DFT results

* the reaction HCOOH* → COOH* + H* on Ru(0001) precovered with 1.9 (Cp) per nm², 1.59 nm² cell: r²SCAN+rVV10//rev-vdW-DF2 (remark: the same calculation in rev-vdW-DF2 missed its lab check on clean surfaces' barriers; the clean surface's cell may differ in width; the top lies below the separated reactants or products) energy of the transition state less that on the clean surface, both relative to the gas 0.03 eV